Calculated properties

We ran DFT-HSE06 on a C(S) center in 2H-molybdenum disulphide (space group P63/mmc, #194) and found that its ZPL of the conduction-band-to-defect transition (initial charge state 0) is 0.69 eV, its classical nonradiative multiphonon (NMP) barrier for electron capture in charge state 0 is 0.85 eV and its E_em (radiative e⁻ capture, initial charge 0) is 0.59 eV.

When a Li(Mg) center in ordered Mg0.5Zn0.5Se (space group P-4m2, #115) (ordered phase of the alloy) is calculated with r2SCAN+rVV10 with HSE06 band edges + a polaron self-interaction correction (remark: a charge may not be stable; this method missed its lab check on levels), the ZPL of the conduction-band-to-defect transition (initial charge state 0) is 2.33 eV, the d_FC (electron capture, initial charge state 0) is 0.47 eV, the average vibrational quantum for electron capture by a centre of charge 0 is 28 meV, the lower-bound estimate of the Huang–Rhys parameter S for electron trapping in charge state 0 is 16.7, the classical nonradiative multiphonon (NMP) barrier for electron capture in charge state 0 is 1.87 eV and the full width at half maximum of the emission band at 300 K for electron capture at charge 0 is 0.38 eV.

When a Ni(Al) center in ordered Ga0.25Al0.75P (space group P-43m, #215) (ordered phase of the alloy) is calculated with r2SCAN with HSE06 band edges (remark: this method missed its lab check on levels), the ZPL of the conduction-band-to-defect transition (initial charge state 0) is 1.31 eV, the d_FC (electron capture, initial charge state 0) is 0.20 eV, the average vibrational quantum for electron capture by a centre of charge 0 is 36 meV, the lower-bound estimate of the Huang–Rhys parameter S for electron trapping in charge state 0 is 5.6, the classical nonradiative multiphonon (NMP) barrier for electron capture in charge state 0 is 1.52 eV and the full width at half maximum of the emission band at 300 K for electron capture at charge 0 is 0.26 eV.

We ran r2SCAN+rVV10 with HSE06 band edges on a Sr(Ga) center in zinc-blende gallium antimonide (remark: an unsure finite-size correction; a charge may not be stable; this method missed its lab check on levels) and found that its ZPL of the conduction-band-to-defect transition (initial charge state 0) is 0.66 eV.

When W on Al's site in MgAl2O4 spinel (space group Fd-3m) is calculated with DFT-HSE06, the ZPL energy for hole capture by the 0 charge state is 4.04 eV, the Franck–Condon relaxation energy on hole trapping by the 0 charge state is 1.15 eV, the mean phonon energy ħω for hole capture at q = 0 is 83 meV, the lower bound on the Huang–Rhys factor S for hole capture in charge state 0 is 13.8, the classical nonradiative hole-trapping barrier (defect charge 0 before capture) is 1.82 eV and the E_em (radiative h⁺ capture, initial charge 0) is 2.89 eV.

When an Ir(Zn) center in ordered Mg0.25Zn0.75Se (space group P-43m, #215) (ordered phase of the alloy) is calculated with DFT-HSE06, the ZPL of the conduction-band-to-defect transition (initial charge state +1) is 1.81 eV, the d_FC (electron capture, initial charge state +1) is 0.42 eV, the average vibrational quantum for electron capture by a centre of charge +1 is 24 meV, the lower-bound estimate of the Huang–Rhys parameter S for electron trapping in charge state +1 is 17.6, the classical nonradiative multiphonon (NMP) barrier for electron capture in charge state +1 is 1.16 eV and the E_em (radiative e⁻ capture, initial charge +1) is 1.40 eV.

We ran DFT-HSE06 on an Ir(In) center in ordered In0.125Al0.875N (space group Cm, #8) (ordered phase of the alloy) and found that its ZPL energy for hole capture by the 0 charge state is 2.31 eV, its Franck–Condon relaxation energy on hole trapping by the 0 charge state is 0.58 eV, its mean phonon energy ħω for hole capture at q = 0 is 78 meV, its lower bound on the Huang–Rhys factor S for hole capture in charge state 0 is 7.4, its classical nonradiative hole-trapping barrier (defect charge 0 before capture) is 1.30 eV and its E_em (radiative h⁺ capture, initial charge 0) is 1.73 eV.

We ran r2SCAN+rVV10 with HSE06 band edges on a Sc(Mo) center in hexagonal molybdenum ditelluride (remark: this method missed its lab check on levels) and found that its ZPL of the conduction-band-to-defect transition (initial charge state 0) is 0.69 eV, its d_FC (electron capture, initial charge state 0) is 0.03 eV and its full width at half maximum of the emission band at 300 K for electron capture at charge 0 is 0.09 eV.

When Cr on B's site in Al7BN8 (space group Cm) (an ordered alloy) is calculated with r2SCAN with HSE06 band edges (remark: this method missed its lab check on levels), the ZPL of the conduction-band-to-defect transition (initial charge state +1) is 2.71 eV, the d_FC (electron capture, initial charge state +1) is 0.82 eV, the average vibrational quantum for electron capture by a centre of charge +1 is 88 meV, the lower-bound estimate of the Huang–Rhys parameter S for electron trapping in charge state +1 is 9.3, the classical nonradiative multiphonon (NMP) barrier for electron capture in charge state +1 is 1.09 eV and the full width at half maximum of the emission band at 300 K for electron capture at charge +1 is 0.65 eV.

When interstitial Mo in Si2CN4 (space group Aea2) is calculated with DFT-HSE06 (remark: a lower state may be missing; this method missed its lab check on levels), the ZPL of the conduction-band-to-defect transition (initial charge state +1) is 3.58 eV, the d_FC (electron capture, initial charge state +1) is 1.03 eV, the average vibrational quantum for electron capture by a centre of charge +1 is 75 meV, the lower-bound estimate of the Huang–Rhys parameter S for electron trapping in charge state +1 is 13.7, the classical nonradiative multiphonon (NMP) barrier for electron capture in charge state +1 is 1.57 eV and the E_em (radiative e⁻ capture, initial charge +1) is 2.54 eV.

We ran r2SCAN with HSE06 band edges on a Cu(i) center in ferroelectric lithium tantalate (space group R3c, #161) (remark: a lower state may be missing; the guest may have taken a host atom's site) and found that its ZPL energy for hole capture by the +1 charge state is 2.85 eV, its Franck–Condon relaxation energy on hole trapping by the +1 charge state is 1.12 eV, its mean phonon energy ħω for hole capture at q = +1 is 49 meV, its lower bound on the Huang–Rhys factor S for hole capture in charge state +1 is 23.1, its classical nonradiative hole-trapping barrier (defect charge +1 before capture) is 0.66 eV and its free-to-bound emission linewidth at 300 K (hole capture in charge state +1) is 0.64 eV.

We ran DD-RSH-CAM on a Zr(Ga) center in ordered Ga0.875Al0.125As (space group F-43m, #216) (ordered-alloy host, Wyckoff position 24g, coordinated by 4 As atoms (mean bond length 2.46 Å)) (remark: this method missed its lab check on levels) and found that its ZPL energy for hole capture by the 0 charge state is 1.14 eV, its Franck–Condon relaxation energy on hole trapping by the 0 charge state is 0.09 eV, its E_em (radiative h⁺ capture, initial charge 0) is 1.05 eV and its free-to-bound emission linewidth at 300 K (hole capture in charge state 0) is 0.16 eV.